Compound, Space group, System, Method, Remark, Result
the reaction Cu(iPr-amd)* → Cu(CH3CH(CH2)NC(CH3)NCH(CH3)CH3)* + H* on Al-terminated θ-CuAl2(001) precovered with 16.4 H per nm², -, "1.83 nm² cell, iPr-amd: N,N'-diisopropylacetamidinate", RPBE//rev-vdW-DF2, "the surface itself rearranges; the layer rearranges into a higher form than its reference, and a lower one may exist; may include a further rebuilding of the surface", "activation barrier from the adsorbed reactant 2.19 eV; energy of the transition state less that on the clean surface, both relative to the gas 1.13 eV"
alpha-Al₂O₃, -, "C–Ca complex (C_O–Ca_Al), lowest-energy configuration for each charge state", HSE06, the pair may not be bound; the supercell may bias an open shell's anisotropy; not checked against measurements, "change in formation energy at a hydrostatic volume change of -1.5% (charge -2, Fermi level at the valence band top) 500 meV; change in formation energy at a hydrostatic volume change of +1.5% (charge -2, Fermi level at the valence band top) -493 meV; change in formation energy at -2% biaxial strain in the (001) plane (charge -2, Fermi level at the valence band top) 1080 meV; change in formation energy at +2% biaxial strain in the (001) plane (charge -2, Fermi level at the valence band top) -1498 meV; change in formation energy at -1% strain under uniaxial stress along [100] in the most favourable orientation (charge -2, Fermi level at the valence band top) 172 meV; change in formation energy at +1% strain under uniaxial stress along [100] in the most favourable orientation (charge -2, Fermi level at the valence band top) -281 meV"
3C-GaP, -, "Cd–vacancy complex (Cd_Ga–Vac_P), charge 0, atom: P with 3 Ga at 2.33 to 2.36 Å and 1 Cd at 2.65 Å, 2.6 Å from the defect", r2SCAN ΔSCF, "such values missed their lab check, which had only other elements; one k-point can split like atoms by about 0.3 eV", core-level P 2p binding-energy shift (relative to the perfect crystal) -0.51 eV; initial-state part of the P 2p shift (relative to the perfect crystal) -0.42 eV; final-state (screening) part of the P 2p shift (relative to the perfect crystal) -0.09 eV
NiAl, Pm3̄m, "vacancy-assisted vanadium migration, Al-site substitutional–vacancy pair, vacancy also on the Al site", PBEsol on r2SCAN geometries, the same calculation in r2SCAN missed its lab check, activation energy of diffusion at a fixed vacancy concentration 2.25 eV
"a single Ru adatom at a B step (with a triangular microfacet), with Ta in every third site of its edge, of Ru(0001)", -, -, transition-state theory on RPBE with PBEsol's prefactor, the same calculation in r2SCAN+rVV10 missed its lab check on barriers; the added element's arrangement is assumed, rate per path of hopping along the step's foot (25 °C) 9.6 s⁻¹; rate per path of hopping along the step's foot (100 °C) 1800 s⁻¹; rate per path of hopping along the step's foot (250 °C) 690000 s⁻¹; rate per path of hopping along the step's foot (400 °C) 1.9e+07 s⁻¹
reaction Al(CH3)3* → Al(CH3)2* + CH3* on Al-terminated γ-TiAl(110) precovered with 8.8 CH3 per nm², -, surface cell area 1.37 nm², rev-vdW-DF2, "this method missed its lab check on clean surfaces' barriers; the layer has a lower arrangement that the search missed; the saddle has no imaginary mode on a rigid slab; the surface itself rearranges; the layer rearranges into a higher form than its reference, and a lower one may exist; the search may have missed a lower arrangement of the layer; may include a further rebuilding of the surface; the layer is metastable", energy of the transition state relative to the gas-phase reactant 1.44 eV
bare Cu(111), -, "Si atom (bonded to 2 H and 2 N, and to 2 Cu of the surface) of intact adsorbed SiH2(NHtBu)2, coverage 0.67 per nm²", r2SCAN+rVV10, -, shortest bond length Si-H 1.63 Å; longest bond length Si-H 1.64 Å; shortest bond length Si-N 1.71 Å; longest bond length Si-N 1.78 Å; bond length Si-Cu (to the surface) 2.35 Å; height above the adsorbate-free surface's top heavy atom 2.0 Å
gas-phase reaction SiCl₄ + CH₃CH₂OH → SiCl₃OCH₂CH₃ + HCl, -, -, ωB97X-D3(BJ), -, "activation entropy at 298 K and 1 bar (from separated reactants, singlet path) -165.7 J/(mol K); zero-point contribution to the activation enthalpy (from separated reactants, singlet path) -1.9 kJ/mol"
m-WO₃(001) surface without adsorbates, -, "band of the Mo-Cl stretch of Cl bonded to Mo (mixed with the W-O stretch of O bonded to Mo and W; one mode per cell) at the reacting site after the step MoO2Cl2 → MoO2Cl* + Cl*, cell area 1.1 nm²", PBEsol, the product may have lower forms, mean length of the stretching bonds 2.224 Å
tetragonal SrTiO3, I4/mcm, "Au on Ti's site, charge -2, spin 1/2, about C1 symmetry, nucleus: Ti with 6 O at 1.84 to 2.09 Å, 3.92 Å from the atom with the most spin", r2SCAN on HSE06 geometries, hardly checked against measurements for such a metal; this charge is never the stable one; some of the distortion may be the host's own; in a test radical the isotropic part was over 25% off the all-electron value, isotropic ⁴⁷Ti hyperfine coupling a -7.98 MHz; axial ⁴⁷Ti hyperfine coupling b (A∥ = a + 2b) -1.55 MHz
Ga₂O₃ with an amorphous structure, -, "O atom (of a hydroxyl; neighbours Ga at 1.90 Å (which has 5 O), Ga at 2.10 Å (6 O); H at 0.973 Å; 0.97 Å from the defect) at interstitial H (charge +1; as a hydroxyl; nearest metals Ga at 2.3 Å, Ga at 2.6 Å, Ga at 2.7 Å, Ga at 2.7 Å and Ga at 2.9 Å), broadening width 1 eV, energies corrected to reproduce the experimental peak in ZnO", LAK with a full core hole on r2SCAN geometries, such values missed their lab check; a learned potential made the glass, onset of the O K-edge absorption (where the cross-section reaches 0.25 Mb) 534.16 eV; centroid of the O K-edge absorption (over 528 to 548 eV) 539.35 eV; peak energy of the O K-edge absorption (1st of 2 peaks) 536.0 eV; peak energy of the O K-edge absorption (2nd of 2 peaks) 541.0 eV
monoclinic ZrO₂, P2₁/c, "N–N complex (N_O–N_O), charge +1, spin 1/2, on the O site with 3 Zr at a mean 2.09 Å and the O site with 3 Zr at a mean 2.09 Å, about C1 symmetry, nucleus: N with 1 N at 1.35 Å and 3 Zr at 2.21 to 2.22 Å, part of the defect, 1.35 Å from the atom with the most spin", r2SCAN on HSE06 geometries, "the sign means little, as η is near 1", quadrupole coupling eQVzz/h of ¹⁴N 3.22 MHz
amorphous HfSiO4, -, "reaction Si-O + NH3 → Si-NH2 + H-O of one molecule with one Si-O bond, at one 1.59 Å bond picked for a low transition state, with the attacked Si bonded to 4 O, and the leaving O to 1 Si and 1 Hf at an angle of 117° to the bond", r2SCAN+rVV10, this method missed its lab check on reaction energies; a learned potential made the glass; other bonds change too; the search is unsure in glasses with a metal; the attacked bond doesn't fully break, "reaction energy (from the free gas and the empty glass, negative if favourable) -0.33 eV"
amorphous HfOF₂ model, -, "reaction Hf* + 4 F* + C2H6(g) → Hf vacancy + HfF3(C2H5)(g) + HF(g) at a top Hf atom (originally bonded to 6 F), 1.39 nm² surface cell", RPBE//r2SCAN+rVV10, r2SCAN+rVV10 missed its lab check on which materials etch; one site of one small amorphous model, overall reaction energy per atom removed 3.08 eV
interstitial Sb in amorphous NbN, -, "starting positions at the largest voids, after relaxation, mean over sites", RPBE on r2SCAN geometries, "not checked against measurements; a learned potential made the glass; an estimate, as the glass settled further at some sites; the glass settled further at some sites", solution energy (against bulk Sb) 1.81 eV
P6₃mc phase of ZnO with 1.39% of its zinc atoms replaced by bismuth (5.9×10²⁰ cm⁻³), -, "non-SOC calculation, ordered array of neutral impurities, host at its undoped r2SCAN lattice constants", TASK on r2SCAN geometries, the same calculation in HSE06 missed its lab check, rise of the absorption edge (undoped host with as many electrons in rigid bands) 0.882 eV; optical effective mass (undoped host with as many electrons in rigid bands) 0.398 m_e; unscreened plasma energy (undoped host with as many electrons in rigid bands) 1.43 eV
HfZrO₄, Pc, "Ga–Ti complex (Ga_Hf–Ti_Hf), polar orthorhombic phase, Hf and Zr in alternate (001) planes, charge 0, spin 1/2, about C1 symmetry, nucleus: Ga with 4 O at 1.90 to 1.97 Å, part of the defect, 2.81 Å from the atom with the most spin", HSE06, "a lower, rearranged state exists; the isotropic part lacks core polarization", isotropic ⁶⁹Ga hyperfine coupling a -9.76 MHz; axial ⁶⁹Ga hyperfine coupling b (A∥ = a + 2b) 0.39 MHz
4H-SiC, P6₃mc, "Al–O complex (Al_Si–O_C), 4H polytype, charge 0, spin 1/2, on the hexagonal site of C and the quasi-cubic site of Si, about C1 symmetry, nucleus: Al with 1 O at 1.94 Å and 3 C at 1.95 to 1.97 Å, part of the defect, 3.31 Å from the atom with the most spin", DD-PBE0 on HSE06 geometries, -, quadrupole coupling eQVzz/h of ²⁷Al 16.9 MHz; net spin on the atom (in its Voronoi cell) 0.023 electrons
single Al atom adsorbed on the Se side of free-standing 2H Janus WSSe monolayer, -, -, rev-vdW-DF2, not checked against measurements, binding energy of the free neutral atom to the sheet (positive if bound) 1.00 eV
a-InGaZnO (In:Ga:Zn = 2:1:3), -, "O atom (bonded to 1 In, 1 Ga and 2 Zn; to 1 In, 1 Ga and 1 Zn without the defect; 3.12 Å from the defect) at an O vacancy holding two H (charge +2; as one H on metal and a hydroxyl; the missing O was bonded to 1 Ga and 3 Zn; nearest metals Zn at 1.9 Å, Zn at 2.0 Å, Zn at 2.3 Å, Ga at 3.1 Å and Zn at 3.4 Å)", r2SCAN, "not checked against measurements; a learned potential made the glass; without the cell's charged background, about 0.2 eV higher per unit of positive charge; with the core hole its sign may differ", initial-state O 1s binding-energy shift (relative to its element's mean in the defect-free film) 0.20 eV; initial-state O 1s binding-energy shift (relative to the same atom without the defect) 0.28 eV
OAT transition state for IrCl₃ + N₂O giving IrOCl₃ + N₂ in the gas phase, -, reaction path with spin multiplicity 1, ωB97X-D3(BJ), -, magnitude of the imaginary frequency 792 cm-1; Ir-N distance (additional bond between the two reactants) 3.00 Å; Ir-N Mayer bond order (additional bond between the two reactants) 0.13; total Hirshfeld charge on the first reactant's atoms -0.08 e
amorphous InGaZnO4 with 6.9 OH per nm², -, "band of the bend of OH bonded to Ga and Si (the lower in wavenumber of 2 such; one mode per cell) at the reacting site after the step O-SiH2(NHtBu)* + H2O → O-SiH2(OH)* + tBuNH2 (earlier: SiH2(NHtBu)2 binds at O-H and loses NHtBu as tBuNH2), 1.2 nm² cell", PBEsol, "not checked against measurements; one small patch, and a learned potential made the glass; the product may have lower forms; less sure, as it couples to atoms that were held; rough, from few k-points", "infrared intensity (per cell, summed over both in-plane directions) 160 km/mol"
zincite (ZnO), -, "Ag–vacancy complex (Ag_Zn–Vac_O), μ_tot(q = +1) = 0 μB, μ_tot(q = 0) = 1 μB", r2SCAN, one charge is never the lowest (negative U); this method missed its lab check, transition level above valence band (+1/0) 0.65 eV; transition level below conduction band (+1/0) 0.61 eV
gas-phase reaction Zr(NH₂)₃Cl + NH₃ → Zr(NH₂)₄ + HCl, -, -, collision-limit rate theory on PBE0-D3(BJ)//ωB97X-D3(BJ), "the same calculation in ωB97M-V missed its lab check on rates; no saddle was found, and the real rate may be far lower", "log10 of an upper bound on the rate constant in cm³ molecule⁻¹ s⁻¹ (100 °C, high-pressure limit) -25.4; log10 of an upper bound on the rate constant in cm³ molecule⁻¹ s⁻¹ (200 °C, high-pressure limit) -21.9; log10 of an upper bound on the rate constant in cm³ molecule⁻¹ s⁻¹ (300 °C, high-pressure limit) -19.5; log10 of an upper bound on the rate constant in cm³ molecule⁻¹ s⁻¹ (400 °C, high-pressure limit) -17.9"
a-InGaZnO (In:Ga:Zn = 2:1:1), -, "O atom (bonded to 2 In and 1 Zn; 3.85 Å from the defect) at an O vacancy with one H 2.3 Å away (charge -1; as H on metal; the missing O was bonded to 1 In and 2 Ga; the metals nearest to the vacant site are Ga at 1.7 Å, In at 1.7 Å, Ga at 2.2 Å, Zn at 3.2 Å and In at 3.2 Å)", LAK on r2SCAN geometries, "such values missed their lab check; a learned potential made the glass; it may ionize in a larger cell; metals trap two of the electrons, and in HSE06 such forms are almost never as stable as charge +1", quadrupole coupling C_Q of ¹⁷O 4.17 MHz
pristine β-Si₃N₄(0001), -, "reacted Mo(CO)6 (split into C5MoO5 (on N and Si) and CO (on N and Si)), surface coverage 0.67 nm⁻²", r2SCAN on r2SCAN+rVV10 geometries, "the surface is metastable, as it has a lower form; other products may be lower", shift of the vacuum level by the adsorbate (relative to the adsorbate-free surface) 0.46 eV
B₂H₆ over fluorinated rutile TiO₂(110) bearing F at 5.2 nm⁻² in terminal and 5.2 nm⁻² in bridging sites, -, "non-dissociative adsorption, θ = 0.87 nm⁻²", r2SCAN+rVV10, "not checked against measurements; depends on the slab's thickness; the surface is metastable, as it has a lower form; at best metastable, as a reacted form is lower in r2SCAN+rVV10", adsorption energy (negative if bound) -0.21 eV
the reaction Si2H6* → SiH3SiH2* + H* on Si-terminated tetragonal MoSi2(112) precovered with 6.5 Br per nm², -, 1.24 nm² cell, rev-vdW-DF2, "this method missed its lab check on clean surfaces' barriers; the surface itself rearranges; the layer rearranges into a higher form than its reference, and a lower one may exist; the layer has a lower arrangement that the search missed", reverse activation barrier from the separately adsorbed products 0.96 eV
La-substituted polar orthorhombic Hf₀.₂₅Zr₀.₇₅O₂ with La on 12.5% of cation sites and 3.12% of the O sites vacant to compensate it, -, "fully relaxed, single Zr₂₁Hf₇La₄O₆₂ SQS", LDA, not checked against measurements; the polar phase is strongly distorted, Hill bulk modulus 213 GPa; Hill shear modulus 85 GPa
octafluorocyclobutane adsorbed on bare In0.5Ga0.5As(110), -, "non-dissociative adsorption, θ = 0.69 nm⁻²", r2SCAN+rVV10, the alloy is an ordered stand-in, net Bader charge on the adsorbate -0.08 e; vacuum level shift on adsorption -0.15 eV
CH₃ adsorbed on Cl-precovered Ir(111) with 7.8 Cl atoms per nm², -, surface cell area 1.03 nm², rev-vdW-DF2, "the layer rearranges into a higher form than its reference, and a lower one may exist; the search may have missed a lower arrangement of the layer", shortest bond from adsorbate C to surface Ir 2.12 Å; C-H bond length within the adsorbate 1.10 Å
SrF₂(111) surface, -, "reaction Sr* + 2 F* + 2 HI(g) → Sr vacancy + SrI2(g) + 2 HF(g) at a top Sr atom (originally bonded to 7 F), 1.29 nm² surface cell", RPBE//r2SCAN+rVV10, r2SCAN+rVV10 missed its lab check on which materials etch, overall reaction energy per atom removed 4.45 eV